| compound | space group | case | functional | remark | result |
|---|---|---|---|---|---|
| HfZrO4 | Pc | Sc_Hf-Sr_Hf associate, atomically ordered alloy, global-minimum geometry for each charge state q | DFT-HSE06 | not checked against measurements | algebraically smallest eigenvalue of Pij, the elastic dipole tensor, in the -1 charge state with EF at the valence-band edge (positive if the crystal expands) 13.1 eV; P2 (principal elastic dipole components ordered P1 ≤ P2 ≤ P3, positive = expansive), q = -1, EF = E_VBM 19.1 eV; largest principal value of the elastic dipole tensor in charge state -1 with the Fermi level at the VBM (positive for lattice expansion) 24.5 eV |
| zircon (ZrSiO4) | - | N_O-V_O associate, in the lowest-energy configuration along its migration path | DFT-HSE06 | a rival form or path lies close; not checked against measurements | algebraically smallest eigenvalue of Pij, the elastic dipole tensor, in the -1 charge state with EF at the valence-band edge (positive if the crystal expands) -3.0 eV; P2 (principal elastic dipole components ordered P1 ≤ P2 ≤ P3, positive = expansive), q = -1, EF = E_VBM 0.1 eV; largest principal value of the elastic dipole tensor in charge state -1 with the Fermi level at the VBM (positive for lattice expansion) 0.9 eV |
| alpha-Al2O3 | - | Mg_Al-Si_Al associate, minimum-energy configuration at every charge state | DD-r²SCAN | not checked against measurements | lowest eigenvalue of the elastic dipole tensor in charge state 0 (positive for lattice expansion) 1.3 eV; intermediate eigenvalue of the elastic dipole tensor in charge state 0 (positive for lattice expansion) 1.3 eV; elastic dipole tensor, max. principal value (q = 0, > 0 for expansion) 1.4 eV |
| AlAs | - | Si_Al-V_Al associate, minimum-energy configuration at every charge state | DD-r²SCAN | the spin is unsure; not checked against measurements | lowest eigenvalue of the elastic dipole tensor in charge state 0 (positive for lattice expansion) -7.9 eV; intermediate eigenvalue of the elastic dipole tensor in charge state 0 (positive for lattice expansion) -7.5 eV; elastic dipole tensor, max. principal value (q = 0, > 0 for expansion) -1.8 eV |
| 4H-SiC | - | B_C-Ge_Si associate, minimum-energy configuration at every charge state | DFT-r2SCAN | not checked against measurements | algebraically smallest eigenvalue of Pij, the elastic dipole tensor, in the -1 charge state with EF at the valence-band edge (positive if the crystal expands) 9.6 eV; P2 (principal elastic dipole components ordered P1 ≤ P2 ≤ P3, positive = expansive), q = -1, EF = E_VBM 10.2 eV; largest principal value of the elastic dipole tensor in charge state -1 with the Fermi level at the VBM (positive for lattice expansion) 14.3 eV |
| CuAu-I ordered InGaAs2 | P-4m2 | Au_Ga defect, atomically ordered alloy, global-minimum geometry for each charge state q | DFT-r2SCAN | the spin is unsure; not checked against measurements | lowest eigenvalue of the elastic dipole tensor in charge state 0 (positive for lattice expansion) -4.9 eV; intermediate eigenvalue of the elastic dipole tensor in charge state 0 (positive for lattice expansion) 3.9 eV; elastic dipole tensor, max. principal value (q = 0, > 0 for expansion) 3.9 eV |
| monoclinic ZrO2 | P21/c | Ge_Zr-Mg_Zr associate, minimum-energy configuration at every charge state | DFT-r2SCAN | the pair may not be bound; not checked against measurements | algebraically smallest eigenvalue of Pij, the elastic dipole tensor, in the -4 charge state with EF at the valence-band edge (positive if the crystal expands) 6.0 eV; P2 (principal elastic dipole components ordered P1 ≤ P2 ≤ P3, positive = expansive), q = -4, EF = E_VBM 10.2 eV; largest principal value of the elastic dipole tensor in charge state -4 with the Fermi level at the VBM (positive for lattice expansion) 28.5 eV |
| alpha-quartz SiO2 | - | Sn_Si-Na_i associate, minimum-energy configuration at every charge state | DFT-HSE06 | not checked against measurements | algebraically smallest eigenvalue of Pij, the elastic dipole tensor, in the +1 charge state with EF at the valence-band edge (positive if the crystal expands) 0.2 eV; P2 (principal elastic dipole components ordered P1 ≤ P2 ≤ P3, positive = expansive), q = +1, EF = E_VBM 4.4 eV; largest principal value of the elastic dipole tensor in charge state +1 with the Fermi level at the VBM (positive for lattice expansion) 10.4 eV |
| zinc-blende ZnS | - | Na_Zn-V_Zn associate, minimum-energy configuration at every charge state | DFT-HSE06 | not checked against measurements | algebraically smallest eigenvalue of Pij, the elastic dipole tensor, in the -1 charge state with EF at the valence-band edge (positive if the crystal expands) -4.9 eV; P2 (principal elastic dipole components ordered P1 ≤ P2 ≤ P3, positive = expansive), q = -1, EF = E_VBM 4.8 eV; largest principal value of the elastic dipole tensor in charge state -1 with the Fermi level at the VBM (positive for lattice expansion) 6.8 eV |
| GaAs | - | Sn_Ga-Zn_Ga associate, minimum-energy configuration at every charge state | DD-r²SCAN | - | lowest eigenvalue of the elastic dipole tensor in charge state 0 (positive for lattice expansion) 4.5 eV; intermediate eigenvalue of the elastic dipole tensor in charge state 0 (positive for lattice expansion) 4.8 eV; elastic dipole tensor, max. principal value (q = 0, > 0 for expansion) 5.0 eV |
| C-type Sc2O3 | - | F_O-V_O associate, in the lowest-energy configuration along its migration path | DFT-PBEsol | a rival form or path lies close; not checked against measurements | algebraically smallest eigenvalue of Pij, the elastic dipole tensor, in the +1 charge state with EF at the valence-band edge (positive if the crystal expands) -0.4 eV; P2 (principal elastic dipole components ordered P1 ≤ P2 ≤ P3, positive = expansive), q = +1, EF = E_VBM 1.4 eV; largest principal value of the elastic dipole tensor in charge state +1 with the Fermi level at the VBM (positive for lattice expansion) 2.1 eV |
| rhombohedral LaAlO3 | R-3c | N_O-V_La associate, minimum-energy configuration at every charge state | DFT-HSE06 | rough, as the host's stress is far from linear; not checked against measurements | algebraically smallest eigenvalue of Pij, the elastic dipole tensor, in the +2 charge state with EF at the valence-band edge (positive if the crystal expands) 2.8 eV; P2 (principal elastic dipole components ordered P1 ≤ P2 ≤ P3, positive = expansive), q = +2, EF = E_VBM 7.6 eV; largest principal value of the elastic dipole tensor in charge state +2 with the Fermi level at the VBM (positive for lattice expansion) 15.3 eV |
| HfSiO4 | I41/amd | B_Si-F_O associate, minimum-energy configuration at every charge state | DD-r²SCAN | not checked against measurements | lowest eigenvalue of the elastic dipole tensor in charge state 0 (positive for lattice expansion) -11.6 eV; intermediate eigenvalue of the elastic dipole tensor in charge state 0 (positive for lattice expansion) -8.5 eV; elastic dipole tensor, max. principal value (q = 0, > 0 for expansion) 0.4 eV |
| C | Fd-3m | N_C-S_C associate, minimum-energy configuration at every charge state | DD-r²SCAN | - | algebraically smallest eigenvalue of Pij, the elastic dipole tensor, in the +1 charge state with EF at the valence-band edge (positive if the crystal expands) 16.5 eV; P2 (principal elastic dipole components ordered P1 ≤ P2 ≤ P3, positive = expansive), q = +1, EF = E_VBM 16.5 eV; largest principal value of the elastic dipole tensor in charge state +1 with the Fermi level at the VBM (positive for lattice expansion) 49.2 eV |
| Si | - | substitutional Au next to a vanadium interstitial, minimum-energy configuration at every charge state | DFT-r2SCAN | the spin is unsure | algebraically smallest eigenvalue of Pij, the elastic dipole tensor, in the +1 charge state with EF at the valence-band edge (positive if the crystal expands) 2.9 eV; P2 (principal elastic dipole components ordered P1 ≤ P2 ≤ P3, positive = expansive), q = +1, EF = E_VBM 3.1 eV; largest principal value of the elastic dipole tensor in charge state +1 with the Fermi level at the VBM (positive for lattice expansion) 11.3 eV |
| α-quartz GeO2 | P3121 | Al_i defect, in the lowest-energy configuration along its migration path | DFT-r2SCAN | not checked against measurements | algebraically smallest eigenvalue of Pij, the elastic dipole tensor, in the +1 charge state with EF at the valence-band edge (positive if the crystal expands) 5.1 eV; P2 (principal elastic dipole components ordered P1 ≤ P2 ≤ P3, positive = expansive), q = +1, EF = E_VBM 6.2 eV; largest principal value of the elastic dipole tensor in charge state +1 with the Fermi level at the VBM (positive for lattice expansion) 9.1 eV |
| Ge | - | Ga_Ge-V_Ge associate, minimum-energy configuration at every charge state | DD-r²SCAN | - | algebraically smallest eigenvalue of Pij, the elastic dipole tensor, in the -2 charge state with EF at the valence-band edge (positive if the crystal expands) -10.5 eV; P2 (principal elastic dipole components ordered P1 ≤ P2 ≤ P3, positive = expansive), q = -2, EF = E_VBM -7.4 eV; largest principal value of the elastic dipole tensor in charge state -2 with the Fermi level at the VBM (positive for lattice expansion) 0.3 eV |
| ZnSe | - | Ag_Zn defect, minimum-energy configuration at every charge state | DFT-r2SCAN | not checked against measurements | lowest eigenvalue of the elastic dipole tensor in charge state 0 (positive for lattice expansion) 0.6 eV; intermediate eigenvalue of the elastic dipole tensor in charge state 0 (positive for lattice expansion) 3.7 eV; elastic dipole tensor, max. principal value (q = 0, > 0 for expansion) 3.7 eV |
| cubic Y2O3 | Ia-3 | Al on Y's site next to Hf on Y's site, in its lowest form at each charge | DD-r²SCAN | the supercell may bias an open shell's anisotropy; unreliable, as a carrier is only weakly bound; not checked against measurements | lowest eigenvalue of the elastic dipole tensor in charge state 0 (positive for lattice expansion) -23.2 eV; intermediate eigenvalue of the elastic dipole tensor in charge state 0 (positive for lattice expansion) -10.0 eV; elastic dipole tensor, max. principal value (q = 0, > 0 for expansion) -7.6 eV |
| zinc-blende BN | - | Be_B-Mg_B associate, minimum-energy configuration at every charge state | DFT-r2SCAN | the pair may not be bound; not checked against measurements | algebraically smallest eigenvalue of Pij, the elastic dipole tensor, in the -2 charge state with EF at the valence-band edge (positive if the crystal expands) 29.0 eV; P2 (principal elastic dipole components ordered P1 ≤ P2 ≤ P3, positive = expansive), q = -2, EF = E_VBM 33.6 eV; largest principal value of the elastic dipole tensor in charge state -2 with the Fermi level at the VBM (positive for lattice expansion) 35.2 eV |
| monoclinic HfO2 | P21/c | Ba on Hf's site next to Ti on Hf's site, in its lowest form at each charge | DFT-r2SCAN | not checked against measurements | algebraically smallest eigenvalue of Pij, the elastic dipole tensor, in the -2 charge state with EF at the valence-band edge (positive if the crystal expands) 14.2 eV; P2 (principal elastic dipole components ordered P1 ≤ P2 ≤ P3, positive = expansive), q = -2, EF = E_VBM 19.4 eV; largest principal value of the elastic dipole tensor in charge state -2 with the Fermi level at the VBM (positive for lattice expansion) 37.8 eV |
| bromellite (BeO) | - | Zn_i defect, in the lowest-energy configuration along its migration path | DFT-HSE06 | not checked against measurements | algebraically smallest eigenvalue of Pij, the elastic dipole tensor, in the +2 charge state with EF at the valence-band edge (positive if the crystal expands) 17.5 eV; P2 (principal elastic dipole components ordered P1 ≤ P2 ≤ P3, positive = expansive), q = +2, EF = E_VBM 19.4 eV; largest principal value of the elastic dipole tensor in charge state +2 with the Fermi level at the VBM (positive for lattice expansion) 32.0 eV |
| zinc-blende InP | F-43m | Be on In's site next to a vacancy of P, in its lowest form at each charge | DD-r²SCAN | - | lowest eigenvalue of the elastic dipole tensor in charge state 0 (positive for lattice expansion) -19.7 eV; intermediate eigenvalue of the elastic dipole tensor in charge state 0 (positive for lattice expansion) -12.9 eV; elastic dipole tensor, max. principal value (q = 0, > 0 for expansion) -5.8 eV |
| monoclinic Ga2O3 | - | C_O-Zn_Ga associate, minimum-energy configuration at every charge state | DFT-HSE06 | not checked against measurements | algebraically smallest eigenvalue of Pij, the elastic dipole tensor, in the +3 charge state with EF at the valence-band edge (positive if the crystal expands) 4.2 eV; P2 (principal elastic dipole components ordered P1 ≤ P2 ≤ P3, positive = expansive), q = +3, EF = E_VBM 10.1 eV; largest principal value of the elastic dipole tensor in charge state +3 with the Fermi level at the VBM (positive for lattice expansion) 15.2 eV |
| GaP | - | Sn_i defect, in the lowest-energy configuration along its migration path | DFT-HSE06 | a rival form or path lies close; not checked against measurements | algebraically smallest eigenvalue of Pij, the elastic dipole tensor, in the +2 charge state with EF at the valence-band edge (positive if the crystal expands) 16.5 eV; P2 (principal elastic dipole components ordered P1 ≤ P2 ≤ P3, positive = expansive), q = +2, EF = E_VBM 16.7 eV; largest principal value of the elastic dipole tensor in charge state +2 with the Fermi level at the VBM (positive for lattice expansion) 16.9 eV |
| GaN | - | Ca_Ga-Mg_Ga associate, minimum-energy configuration at every charge state | DD-r²SCAN | the pair may not be bound; not checked against measurements | algebraically smallest eigenvalue of Pij, the elastic dipole tensor, in the -2 charge state with EF at the valence-band edge (positive if the crystal expands) 17.9 eV; P2 (principal elastic dipole components ordered P1 ≤ P2 ≤ P3, positive = expansive), q = -2, EF = E_VBM 19.6 eV; largest principal value of the elastic dipole tensor in charge state -2 with the Fermi level at the VBM (positive for lattice expansion) 19.9 eV |
| Al | - | Au_Al-V_Al associate, in the lowest-energy configuration along its migration path | DFT-r2SCAN | a rival form or path lies close; the same calculation in PBEsol missed its lab check | lowest eigenvalue of the elastic dipole tensor (positive for lattice expansion) -3.6 eV; intermediate eigenvalue of the elastic dipole tensor (positive for lattice expansion) -2.0 eV; largest eigenvalue of the defect force-dipole tensor (positive when the defect expands the lattice) -2.0 eV |
| CaF2 | Fm-3m | interstitial Br, in the lowest form on its migration path | DFT-PBEsol | not checked against measurements | algebraically smallest eigenvalue of Pij, the elastic dipole tensor, in the -1 charge state with EF at the valence-band edge (positive if the crystal expands) 16.3 eV; P2 (principal elastic dipole components ordered P1 ≤ P2 ≤ P3, positive = expansive), q = -1, EF = E_VBM 18.4 eV; largest principal value of the elastic dipole tensor in charge state -1 with the Fermi level at the VBM (positive for lattice expansion) 26.2 eV |
| rutile SnO2 | P42/mnm | Al_Sn-Ga_Sn associate, minimum-energy configuration at every charge state | DD-r²SCAN | the supercell may bias an open shell's anisotropy; not checked against measurements | algebraically smallest eigenvalue of Pij, the elastic dipole tensor, in the -1 charge state with EF at the valence-band edge (positive if the crystal expands) -21.6 eV; P2 (principal elastic dipole components ordered P1 ≤ P2 ≤ P3, positive = expansive), q = -1, EF = E_VBM -18.5 eV; largest principal value of the elastic dipole tensor in charge state -1 with the Fermi level at the VBM (positive for lattice expansion) -8.1 eV |
| hexagonal La2O3 | P-3m1 | Al on La's site next to Zr on La's site, in its lowest form at each charge | DD-r²SCAN | not checked against measurements | algebraically smallest eigenvalue of Pij, the elastic dipole tensor, in the +1 charge state with EF at the valence-band edge (positive if the crystal expands) -23.9 eV; P2 (principal elastic dipole components ordered P1 ≤ P2 ≤ P3, positive = expansive), q = +1, EF = E_VBM -18.8 eV; largest principal value of the elastic dipole tensor in charge state +1 with the Fermi level at the VBM (positive for lattice expansion) 0.3 eV |
| ZnO | - | Sc_Zn-V_Zn associate, in the lowest-energy configuration along its migration path | DFT-PBEsol | a rival form or path lies close; not checked against measurements | algebraically smallest eigenvalue of Pij, the elastic dipole tensor, in the -1 charge state with EF at the valence-band edge (positive if the crystal expands) -2.9 eV; P2 (principal elastic dipole components ordered P1 ≤ P2 ≤ P3, positive = expansive), q = -1, EF = E_VBM 2.6 eV; largest principal value of the elastic dipole tensor in charge state -1 with the Fermi level at the VBM (positive for lattice expansion) 3.2 eV |
| AlN | - | Ge_Al-S_N associate, minimum-energy configuration at every charge state | DFT-HSE06 | the pair may not be bound; not checked against measurements | algebraically smallest eigenvalue of Pij, the elastic dipole tensor, in the +2 charge state with EF at the valence-band edge (positive if the crystal expands) 10.9 eV; P2 (principal elastic dipole components ordered P1 ≤ P2 ≤ P3, positive = expansive), q = +2, EF = E_VBM 11.1 eV; largest principal value of the elastic dipole tensor in charge state +2 with the Fermi level at the VBM (positive for lattice expansion) 28.0 eV |